| Crystal | System | Functional | Remark | Result |
|---|---|---|---|---|
| dissociation of adsorbed SiCl2OCH(CH3)2 into adsorbed CH3CH(CH3)O and SiCl2 on Si-terminated C49 TiSi2(021) (lattice parameters a < c < b) | - | r2SCAN+rVV10//rev-vdW-DF2 | not checked against measurements | energy change of the surface reaction, each species adsorbed on its own -0.45 eV |
| EtSH adsorbed on bare bixbyite Y2O3(111) | coverage 0.52 per nm², intact | r2SCAN+rVV10 | at best metastable, as a reacted form is lower in r2SCAN+rVV10 | surface preparation energy (distortion to the adsorption geometry) 0.06 eV; adsorbate strain energy (distortion/interaction analysis) 0.03 eV; adsorbate-surface interaction energy relative to the deformed fragments -1.17 eV; nonlocal correlation contribution to the adsorption energy (dispersion) -0.27 eV |